Compound, Space group, Case, Theory, Remark, Result
bare TiN(100), -, "reaction Ru(tmm)(CO)3 → Ru(tmm)(CO)2* + CO* (Ru(tmm)(CO)3 = tricarbonyl(trimethylenemethane)ruthenium) at a full inhibitor layer of hexanethiol (bound by HexSH → C6H13S* + ½ H2; 5.6 per nm²), less one molecule per cell,, 1.78 nm² cell", rev-vdW-DF2//r²SCAN+rVV10, not checked against measurements, reaction energy from the separated reactants to the adsorbed products 1.90 eV
Cu₂Cd Laves phase, "P6₃/mmc, no. 194", "(112̄0)-oriented single crystal, current in the (112̄0) plane at 90° to [0001], completely diffuse boundary scattering at the surfaces", r²SCAN + a Boltzmann size-effect model, not checked against measurements; its bulk resistivity comes from a calculation that missed its lab check, thin-film resistivity at 295 K and 5 nm thickness 17.5 micro-ohm cm; thin-film resistivity at 295 K and 10 nm thickness 12.0 micro-ohm cm; thin-film resistivity at 295 K and 20 nm thickness 9.06 micro-ohm cm
"model native oxide of Cu: Cu₂O(100), bridging OH coverage 5.6 per nm²", -, "reaction Hf(NMe2)4 → Hf(NMe2)3* + NMe2* (Hf(NMe2)4 = tetrakis(dimethylamido)hafnium) at a full inhibitor layer of acetylacetone (enol) (bound by Hacac + OH* → C5H7O2* + H2O; 2.8 per nm²), 1.43 nm² periodic slab model", HSE06-D3(BJ)//r²SCAN+rVV10, not checked against measurements; in the adsorbed product the ligand only bridges to the surface, reaction energy from the separated reactants to the adsorbed products 2.41 eV
Mo monomer on Ta(100), -, -, transition-state theory on RPBE, "the same calculation in r2SCAN+rVV10 missed its lab check on barriers; the prefactor is assumed, and may be tenfold off", hopping rate per path in the easiest direction at 25 °C 2.8e-11 s⁻¹; hopping rate per path in the easiest direction at 100 °C 1.7e-06 s⁻¹; hopping rate per path in the easiest direction at 250 °C 0.54 s⁻¹; hopping rate per path in the easiest direction at 400 °C 640 s⁻¹
Si(100)-(2×1):Cl with Cl–Si–Si–Cl dimers, -, "Cl atom (bonded to Si of the surface) of reacted ClF3 (split into Cl (on Si) and 3 × F (on Si)), at a coverage of 0.85/nm²", HSE06 ΔSCF on r²SCAN+rVV10 geometries, not checked against measurements; other products may be lower, XPS chemical shift of Cl 2p3/2 vs. Cl bonded to 3 F in ClF₃(g) -8.88 eV
amorphous Si₃N₄ surface with 4.3 NH₂ nm⁻² and 4.3 NH nm⁻², -, "WCl5 adsorbed on a full inhibitor layer of acetylacetone (enol) (bound by Hacac + NH2* → C5H7O2* + NH3; 3.4 per nm²), 1.16 nm² periodic slab model", r²SCAN+rVV10, one patch of a glass that a learned potential made; the slab has a lower form, nearest-neighbor distance from the molecule's W to inhibitor O 1.98 Å; elevation of the precursor's W above the highest non-hydrogen atom of the undisturbed layer 1.6 Å; q_Bader of the adsorbed molecule -0.19 e
gas-phase dissociative electron attachment e⁻ + Al(allyl) → Al⁻ + allyl, -, -, ωB97M-V//ωB97X-D3(BJ), not checked against measurements, 0 K thermochemical limit for the reaction 2.43 eV
intermetallic ScNiSn, "Pnma, no. 62", "after r2SCAN structural relaxation, unit cell with b < a < c", r²SCAN+SOC + Boltzmann transport with a constant mean free path, the same calculation in r2SCAN missed its lab check; so anisotropic that a polycrystal's value can lie far from the mean, "295 K Hall concentration (unsigned, from the mean Hall coefficient) 1.72 ×10²² cm⁻³; Hall mobility μ_H at 295 K per nanometer of mean free path 2.02 cm2/V·s"
F⁻-induced scission of the Zr–O bond of Zr(OH)₃-OSi(OH)₃ (a model cluster for Zr silicate) in water, -, "explicit solvation by 3 further H2O, 1 mol dm⁻³ etchant, mechanism in which the metal first coordinates the new ligand", LC-ωPBE-D3(BJ)/SMD//B3LYP-D4, "this method missed its lab check; includes the metal's uptake of water; the metal may hold too few waters; forms with a further bridge, which can be much lower, were left out", "ΔG_RC relative to isolated reactants (T = 25 °C) -31.2 kJ/mol; free energy of the Zr–F bond-forming transition state TS1 relative to the isolated reactants at 25 °C 8.6 kJ/mol; ΔG of the first intermediate (bond unbroken, new non-aqua ligand on the metal) vs. separated reactants at 25 °C -53.3 kJ/mol; ΔG(separated reactants → TS2) at 25 °C with 2 H transfers in TS2 -17.8 kJ/mol; G(INT2) − G(separated reactants) at 25 °C (bond intact, new non-aqua ligand on the metal) -26.3 kJ/mol; free energy of the third transition state (Zr-O bond breaking) with respect to the isolated reactants at 25 °C -4.2 kJ/mol"
gaseous Ta(SiH3)Cl4, -, name: tetrachloro(silyl)tantalum, ωB97X-D3(BJ), -, q_Hirshfeld(Ta) 0.51 e; Hirshfeld (stockholder) charge q on the silyl ligand -0.06 e; least positive Hirshfeld charge at a single Cl center -0.12 e; max. Hirshfeld charge on one Cl atom -0.10 e
amorphous InGaZnO₄ with a low mass density of 5.24 g cm⁻³, -, "Ga atom (bonded to 5 O; 3.90 Å from the defect) at an O vacancy (charge +2; the missing O was bonded to 2 In and 2 Zn; nearest metals In at 2.4 Å, Zn at 2.4 Å, Zn at 2.5 Å, In at 2.7 Å and Ga at 3.4 Å)", r2SCAN, such values missed their lab check; a learned potential made the glass, ⁷¹Ga NMR quadrupolar coupling parameter C_Q -9.2 MHz; asymmetry parameter η of the electric field gradient tensor 0.72
gas-phase dissociation InCl(OEt) → InCl + OEt, -, -, ωB97M-V//ωB97X-D3(BJ), not checked against measurements; a structure keeps a stray imaginary mode, BDE(0 K) 0.98 eV